r2SCAN+U predicts that Sr3Cu3Mn2O4S3 (space group P2) has a net magnetic moment μ of 0.00 μB per atom.
r2SCAN+rVV10 gives InPa3O8 (space group R-3m) a net magnetic moment μ of 0.00 μB per atom.
r2SCAN+rVV10 gives Er9Zr2Co2Ni6Bi11 (space group C2) (remark: 4f moments left out) a net magnetic moment μ of 0.00 μB per atom.
r2SCAN meta-GGA predicts that CoNb8O9 (space group Pmmm) has a net magnetic moment μ of 0.00 μB per atom.